Task: estimate the PET-MAD corrected by r²SCAN, by classical dynamics result for CsCl-type cesium hydride (space group Pm-3m) (element: H, temperature: 600, vacancies: 2).
Answer: log10 of H's tracer diffusion coefficient (or its upper limit) at 600 K with 2% of its sites empty, in dynamics under a potential corrected by DFT -5.45 cm²/s and log ionic conductivity of H (or its upper limit) at 600 K with 2% of its sites empty -0.52 log₁₀ of S/cm